Computed values

When polar orthorhombic (Pca21) HfO2 with Al on 12.5% of the cation sites and compensating vacancies on 3.12% of the O sites ((111) film at -2% biaxial strain, one quasi-random Hf28Al4O62 cell, uniform polarization reversal with oxygen crossing the cation planes, through Pbcm) is calculated with DFT (PBEsol) (remark: not checked against measurements; a more distorted form of the stress-free polar phase is lower), the polarization switching barrier is 145.5 meV per formula unit, the energy offset of the reversed-polarization state from the starting state, without dopant migration is -1.4 meV per formula unit and the half of the polarisation reversal 2P_s along the c-axis is 81.4 μC cm⁻².
We ran TASK on an O vacancy with added H and F near the interface of monoclinic HfO2(001) on amorphous SiO2 (0.2 Å into the monoclinic HfO2 from interface 1) (remark: one site in one model; includes a wider rearrangement of the stack; the same calculation in HSE06 missed its lab check) and found that its (+2/0) charge transition level above the VBM of monoclinic HfO2 is 3.00 eV.
We ran r2SCAN+rVV10//rev-vdW-DF2 on Ta(CH3O)5(NH)* → Ta(CH3OH)(CH3O)4N* on the N-terminated ε-TaN(10-11) surface (remark: the same calculation in rev-vdW-DF2 missed its lab check) and found that its forward activation barrier from the adsorbed reactant is 1.22 eV.
We ran hybrid DFT (HSE06) on a silver-for-zirconium substitution (Ag_Zr) in HfZrO4 [P2_1, monoclinic] (an ordered alloy) and found that its nearest-neighbour Ag–O distance, charge state -3 is 2.20 Å and its displacement of Ag from the lattice site in charge state -3 is 0.11 Å.
When the band of the Si-O stretch of O bonded to Hf and Si (mixed with the Hf-O stretch of O bonded to Hf and Si; bend of OH bonded to Si; one mode per cell) at the reacting site after the step Si-O-H* + HfCl4 → Si-O-HfCl3* + HCl (earlier: SiCl4 binds at O-H and loses Cl as HCl, then H2O replaces the grafted group's Cl with OH, releasing HCl (three times)) on α-cristobalite SiO2(101) with 4.9 single silanols per nm² (1.6 nm² cell) is calculated with r2SCAN+rVV10 (remark: the product may have lower forms), the mean bond length ⟨r⟩ of the stretching bonds is 1.630 Å, the interatomic force constant along the bond axis, from the Cartesian Hessian is 21.8 eV/Å² and the relative contribution of the named vibration to the band is 33 %.
We ran HSE06 ΔSCF on r2SCAN+rVV10 geometries on an N atom (bonded to 2 N, and to Hf of the surface) of intact adsorbed benzotriazole on bare monoclinic-phase HfO2 (-111) substrate (coverage 0.76 per nm²) (remark: its lab check passed, but had no case like this; at best metastable, as a reacted form is lower; less sure, as electrons probably drifted into a level that the hole pulls down) and found that its E_B(N 1s) (adsorbate-free surface E_vac = 0, calibrated to one experimental line) is 407.23 eV.
We ran rev-vdW-DF2 on the band of the symmetric Ge-H stretch of GeH3 bonded to Ge (one mode per cell) at the reacting site after the step Ge2H6(g) → Ge2H5* + H* (at the two atoms of one dimer (bare Ge and bare Ge)) on Si(001)-(2×1) slab with the remaining surface sites passivated by hydrogen (2.4 nm² cell) (remark: the product may have lower forms) and found that its harm. freq. is 2040 cm^-1.
When Pt(PF3)4 adsorbed on the Pt (111) facet is calculated with r2SCAN+rVV10//rev-vdW-DF2 (remark: the same calculation in rev-vdW-DF2 missed its lab check on binding energies), the Gibbs free energy change on adsorption (harmonic) at 200 °C and 10 Pa is 0.50 eV, the Gibbs free energy change on adsorption (harmonic) at 300 °C and 10 Pa is 0.77 eV and the Gibbs free energy change on adsorption (harmonic) at 400 °C and 10 Pa is 1.03 eV.
We ran DFT (r2SCAN) on the nitrogen interstitial (N_i) in cubic diamond (C) (charge -1, C2v symmetry, local vibrational mode: the highest of 2, mainly a stretch of C-N) and found that its fraction of the mode's kinetic energy on a C atom 1.27 Å from the defect's N atom is 0.57, its fraction of the mode's kinetic energy localized on the defect's N atom is 0.41 and its vibration angle of the defect's N atom from a ⟨100⟩ direction is 0 degrees.
When the band of the C-C stretch of CH3 bonded to C (one mode per cell) at the reacting site before the step Et* → CH2=CH2* + H* (earlier: Et is adsorbed alone) on Ru(0001) (clean) (1.0 nm² cell) is calculated with r2SCAN+rVV10 (remark: such values missed their lab check in r2SCAN+rVV10), the harm. freq. is 967 cm^-1.
When an In atom (with a share of the trapped electrons; neighbours O at 2.17, 2.18 and 2.19 Å; nearest metal Zn at 3.01 Å; 1.89 Å from the defect) at an O vacancy with one H 2.7 Å away (charge -1; as H on metal; the missing O was bonded to 4 In; the metals nearest to the vacant site are In at 1.9 Å, In at 2.3 Å, In at 2.6 Å, In at 2.7 Å and In at 2.8 Å) in amorphous InGaZnO_x (In/Ga/Zn molar ratio 3/1/1) is calculated with LAK on r2SCAN geometries (remark: such values missed their lab check, which had only other elements; a learned potential made the glass; it may ionize in a larger cell; metals trap two of the electrons, and in HSE06 such forms are almost never as stable as charge +1), the C_Q(¹¹⁵In) is -255 MHz and the EFG asymmetry parameter η is 0.17.
When CHF3 adsorbed on the clean AlN(10-10) surface (coverage 1.08 per nm², intact) is calculated with RPBE-D3//r2SCAN+rVV10 (remark: not checked against measurements), the adsorption energy E_ads (negative = exothermic) is -0.49 eV.
When a silver-for-zinc substitution (Ag_Zn) in B4 ZnO (charge -1, no free-carrier scattering, 1e20 defects/cm³) is calculated with HSE06 (partly with r2SCAN force constants) + T-matrix and Boltzmann transport (remark: the same calculation in r2SCAN missed its lab check on dopants that give free carriers; the defect's scattering is probably a little low), the phonon thermal conductivity normal to the c-axis at 300 K is 30.1 W m-1 K-1 and the κ_ph(300 K) along c is 31.5 W m-1 K-1.
When a free-standing (0001) slab, 1.05 nm thick, of hexagonal VSi2 [P6_222, hexagonal] (5 atomic layers, 300 K, current along [11-20]) is calculated with RPBE on rescaled r2SCAN geometries (remark: not checked against measurements), the ballistic Landauer conductance per width is 4.35 G₀/nm, the area-normalized ballistic conductance is 0.316 ×10¹⁵ S/m², the ballistic conductance per unit area relative to bulk is 0.759, the σ/σ_bulk (same constant τ) is 0.766 and the relative contribution of the majority spin channel to the total ballistic conductance is 40 %.
We ran r2SCAN (VASP) on N substituting for P at the (111) coherent twin boundary in cubic GaP [F-43m, cubic] (a rotation twin, charge 0) and found that its relaxation volume Ω_rel in the bulk-like region distant from the fault is -21.8 Å^3.
We ran HISS on an O vacancy near the GeO2-on-Ge(001) interface after N addition to the defect (0.4 Å into the amorphous GeO2 from interface 1) (remark: one site in one model; the same calculation in HSE06 missed its lab check) and found that its E(+1/-1) − E_V, with E_V of Ge is 0.16 eV.